We ran r²SCAN+rVV10 on the reaction O-[C3H9Si]* + Hf(MeCp)2Me(OMe) → O-Hf(MeCp)2(OMe)* + [C3H9Si]Me (Hf(MeCp)2Me(OMe) = methoxo(methyl)bis(methylcyclopentadienyl)hafnium) at a full inhibitor layer of (dimethylamino)trimethylsilane (bound by SiMe3(NMe2) + H* → SiC3H9* + C2H7N; 2.5 per nm²), less one molecule per cell, on amorphous HfO2 with 6.7 OH per nm² (1.19 nm² cell) (remark: an unconfirmed saddle; one patch of a glass that a learned potential made) and found that its reacting Si-C distance at the transition state is 2.23 angstrom, its reacting Hf-O distance at the transition state is 2.23 angstrom, its reacting Si-O distance at the transition state is 1.83 angstrom and its reacting Hf-C distance at the transition state is 2.51 angstrom.
When the reaction cyclo[CH2CH2CHCHCH]* → CpH* + H* on Al/Ni-terminated NiAl(110) is calculated with r²SCAN+rVV10//rev-vdW-DF2 (remark: not checked against measurements), the ΔE_rxn (species adsorbed separately) is -0.17 eV.